Computed values

Formula & Symmetry & System & Theory & Remark & Log10 of the vacancies per host atom needed to trap half of the H (100 °C) & Log10 of the vacancies per host atom needed to trap half of the H (400 °C) & Log10 of the vacancies per host atom needed to trap half of the H (800 °C) \\
\hline
WSi$_2$ & I4/mmm, No. 139 & hydrogen trapped by the silicon vacancy & r2SCAN+rVV10 on rescaled r2SCAN geometries & not checked against measurements & -24.9 & -14.1 & -9.1 \\